Crystal; Symmetry; Case; Functional; Remark; Density of states within about 0.2 eV of the Fermi level [states/eV per atom]
La3Pt2In3; P-62m, No. 189; -; r²SCAN+SOC; -; 0.657
Co2PtTe6; P-31m, No. 162; (11-20)-oriented surface, 13.4 Å film; r²SCAN; -; 0.640
PdAuIn4; P4/mmm, No. 123; -; HISS; -; 0.284
TiCu2; P6/mmm, No. 191; (10-10)-oriented surface, 3.6 Å film; HSE; -; 0.799
PdNiAuIn2; P3m1, No. 156; -; HISS; -; 0.336
Ag2PO4; Fddd, No. 70; (001)-oriented surface, 5.9 Å film; GGA-PBEsol; -; 0.492
Au2Ag3; Immm, No. 71; (010)-oriented surface, 4.1 Å film; MS-B86bl; -; 0.334
Sc3GaO; -; (110)-oriented film, about 13 Å thick (on the ordered crystal's own axes); GGA-PBEsol; -; 0.879
Au2SnBi; Pmmn, No. 59; (100)-oriented surface, 8.8 Å film; r²SCAN+SOC; doubtful; 0.475
PdAsO4; I4_1md, No. 109; (110)-oriented surface, 9.2 Å film; LDA; -; 0.360
SnMoSe3Te; Pm; -; HSE12s; -; 0.300
La6CN2; P-1; -; OFR2; -; 0.871
Ag8Ga; I4/mmm, No. 139; -; LDA; -; 0.279
CaAuGa; C2/m, No. 12; -; SCAN+rVV10; -; 0.440
Ni2SnSb; P-6m2, No. 187; (11-20)-oriented surface, 7.8 Å film; GGA-PBEsol; -; 0.729
Hf2Co3Al; P6_3/mmc, No. 194; (10-10)-oriented surface, 8.7 Å film; HSE; doubtful: the cells may be in different spin or electronic states, so their differences needn't come from the stated change; 0.342